DFT results

| Compound | Space group | Case | Functional | Result |
|---|---|---|---|---|
| HfZn7 | Fm-3m, No. 225 | - | r²SCAN | electronic density of states near the Fermi level (within about 0.2 eV) 0.541 states/eV per atom |
| RbTe | Pbam, No. 55 | - | r²SCAN | highest Γ-point phonon frequency of the simulation cell 164.6 cm^-1 |
| ZrZnPb2 | P4/mmm | at 1.5 GPa | HSE06 | lowest optical phonon frequency at Γ (imaginary shown as negative) 60.13 cm^-1 |
| CuInSiTe4 | I-4, No. 82 | - | LDA | lowest optical phonon frequency at Γ (imaginary shown as negative) 53.81 cm^-1 |